DFT results

r2SCAN gives a 2D sheet of WTe2 an ionization potential of 4.82 eV.